Calculated properties

A complex of H in an interstitial position and a Si substitutional on In in indium(III) phosphide (charge +1, spin 1/2, about C3v symmetry, nucleus: P with 1 Si at 2.27 Å and 3 In at 2.60 to 2.64 Å, 4.43 Å from the atom with the most spin, mean of 3 alike) was studied in PBEsol on HSE06 geometries (remark: this charge is never the stable one; the isotropic part lacks core polarization; in a test radical the isotropic part was over 25% off the all-electron value), where its isotropic ³¹P hyperfine coupling a equals 28.1 MHz and its axial ³¹P hyperfine coupling b (A∥ = a + 2b) equals 11.0 MHz. Ta_W substitutional defect in amorphous W₅₀Si₂₀N₃₀ (mean value over the sites sampled) was studied in PBEsol on r2SCAN geometries (remark: not checked against measurements; a learned potential made the glass; some hops don't start from their lowest state; sites were chosen for an easy hop of the host's atom), where its binding energy to a neighbouring W vacancy (positive if they attract) equals 0.07 eV, its barrier to hop into a neighbouring W vacancy equals 1.08 eV and its activation energy of the vacancy hop relative to W's own (barrier difference less binding) equals -0.26 eV. Within r2SCAN+rVV10, the reaction O-H* + In(NMe2)3 → O-In(NMe2)2* + HNMe2 (first ligand exchange) on (010)-oriented β-Ga₂O₃ with a hydroxylated surface, 5.8 terminal and 5.8 bridge-bonded OH per nm² (A = 1.37 nm² per surface cell) is found to have a length of the new In-O bond in the product of 2.18 Å. Within r2SCAN on HSE06 geometries, a complex of interstitial O and a Hf substitutional on Al in α-aluminium oxide (charge +2, spin 1/2, about C1 symmetry, nucleus: O with 3 Al at 1.86 to 2.01 Å and 1 Hf at 1.99 Å, 2.37 Å from the atom with the most spin) (remark: in a test radical the isotropic part was over 25% off the all-electron value) is found to have an isotropic ¹⁷O hyperfine coupling a of -4.41 MHz and an axial ¹⁷O hyperfine coupling b (A∥ = a + 2b) of -6.01 MHz. the CH₃CHI adsorbate on Ru(0001) with an existing adlayer of 1.9 C5H4Me per nm² (in-plane cell area 1.59 nm²) was studied in rev-vdW-DF2 (remark: an adsorbed state may be short-lived), where its net Bader charge on the adsorbate equals -0.15 e, its work function change on adsorption equals 0.07 eV and its highest harmonic wavenumber of the adsorbate equals 2997 cm-1. Within rev-vdW-DF2, I adatom on Al-terminated Ni₂Al₃(101̄1) is found to have a shortest bond from adsorbate I to surface Al of 2.83 Å. initially bare diamond(100), with symmetric dimers (2×1), after adsorbing 7.9 HCl per nm² (surface area of 1.01 nm² per cell) was studied in r2SCAN+rVV10 (remark: from a provisional projection; r2SCAN+rVV10's magnetism here may be an artefact), where its mean H-C ICOHP (added H bonded to 1 C) equals -8.58 eV and its mean H-C bond order ICOBI (added H bonded to 1 C) equals 0.88. the reaction Al(hfac)(CH3)2* → Al(hfac)(CH3)* + CH3* on Al/Cu-terminated η2-CuAl(001) (axes b < c < a) (hfac: hexafluoroacetylacetonate) was studied in harmonic transition-state theory on r2SCAN+rVV10//rev-vdW-DF2 (remark: the same calculation in rev-vdW-DF2 missed its lab check on barriers), where its log10 of the forward rate constant in s⁻¹ (200 °C) equals 6.7, its log10 of the forward rate constant in s⁻¹ (300 °C) equals 7.8, its log10 of the forward rate constant in s⁻¹ (400 °C) equals 8.5, its log10 of the backward rate constant in s⁻¹ (300 °C, per site at unit coverages) equals 2.1 and its log10 of the reaction probability per collision from the gas (300 °C) equals 0.0. Within HSE06 on r2SCAN geometries, an O atom (bonded to 1 Ga and 2 Zn; 3.14 Å from the defect) (the higher in coupling of 2 such) at an O vacancy (charge 0; the missing O was bonded to 1 Ga and 3 Zn; nearest metals Ga at 1.4 Å, Zn at 1.7 Å, Zn at 1.7 Å, Zn at 2.3 Å and Zn at 3.3 Å) in amorphous 1:1:2 indium-gallium-zinc oxide (remark: such values missed their lab check; a learned potential made the glass) is found to have a quadrupole coupling C_Q of ¹⁷O of 5.75 MHz. Within optB88-vdW//rev-vdW-DF2, SiCl₄* dissociation into SiCl₃* and Cl* on Si-terminated Mo₃Si(110) with 11.8 preadsorbed N atoms per nm² (in-plane cell area 1.35 nm²) (remark: the same calculation in rev-vdW-DF2 missed its lab check on clean surfaces' barriers; the layer has a lower arrangement that the search missed; the surface itself rearranges; counts from the reactant's rearranged layer; may include a further rebuilding of the surface) is found to have an energy of the transition state relative to the gas-phase reactant of -0.21 eV. Within r2SCAN on HSE06 geometries, an Y substitutional on Sn in rutile stannic oxide (charge 0, spin 1/2, about Cs symmetry, nucleus: O with 3 Sn at 2.06 to 2.10 Å, 2.84 Å from the atom with the most spin, mean of 2 alike) (remark: in a test radical the isotropic part was over 25% off the all-electron value) is found to have an isotropic ¹⁷O hyperfine coupling a of -4.21 MHz and an axial ¹⁷O hyperfine coupling b (A∥ = a + 2b) of -6.98 MHz. Within DFT-r2SCAN, interstitial carbon near the interface between amorphous HfO₂ and the underlying amorphous InGaZn₄O₇ (1.1 Å into the amorphous InGaZn4O7 from interface 2, bonded to 3 O at charge +4, bonded to 1 In + 2 O at charge 0, Fermi level at the VBM of amorphous InGaZn4O7, against graphite) (remark: one site in one model; includes a wider rearrangement of the stack; the defect moves or rebonds away from this site; not converged with the cell's size; not checked against measurements) is found to have a formation energy (charge +1) of 1.92 eV and a formation energy (charge 0) of 3.15 eV. Within RPBE//rev-vdW-DF2, the reaction Ir(CH2CHCHCH2)(Cp)* → Ir(cyclo[CCHCHCHCH])(CH2CHCHCH2)* + H* on Ir(211) precovered with 1.6 (Cp) per nm² (in-plane cell area 1.82 nm²) (remark: the barrier may be too high, as the path starts above the reactants' lowest state) is found to have an activation barrier from the adsorbed reactant of 1.95 eV, an energy of the transition state relative to the gas-phase reactant of 0.48 eV and an energy of the transition state less that on the clean surface, both relative to the gas of 1.97 eV. An O atom (bonded to 1 In and 2 Ga; 2.81 Å from the defect) at an O vacancy with one H 2.8 Å away (charge -1; as H on metal; the missing O was bonded to 2 Ga and 2 Zn; the metals nearest to the vacant site are Ga at 1.5 Å, Ga at 1.6 Å, Zn at 2.5 Å, Zn at 2.8 Å and Ga at 3.6 Å) in a-InGaZnO₄ at a low density of 5.24 g/cm³ was studied in LAK on r2SCAN geometries (remark: such values missed their lab check; a learned potential made the glass; metals trap two of the electrons, and in HSE06 such forms are almost never as stable as charge +1), where its quadrupole coupling C_Q of ¹⁷O equals 4.13 MHz. Within LAK on r2SCAN+rVV10 geometries, 2H-MoS2 (P63/mmc) with Tc on 4.17% of the Mo sites (7.7×10²⁰ cm⁻³) (bulk layered crystal, periodic array of neutral dopants, at the undoped r2SCAN+rVV10 lattice, site symmetry mm2, no spin-orbit coupling) (remark: not checked against measurements) is found to have a calculated band gap of the undoped host of 1.080 eV. A surface N atom (bonded to H and Si, and to C of the adsorbate; 1.2 Å below the adsorbate-free surface's top heavy atom) beside reacted CF3COOH (inserted into a surface Si-N bond) on amorphous Si₂N₂O surface bearing 1.7 NH₂, 3.4 OH and 3.4 NH nm⁻² (surface coverage 0.85 nm⁻²) was studied in r2SCAN+rVV10 (remark: one small patch, and a learned potential made the glass; the surface is metastable, as it has a lower form; other products may be lower), where its bond length N-H equals 1.01 Å, its bond length N-Si equals 1.73 Å and its bond length N-C (to the adsorbate) equals 1.41 Å.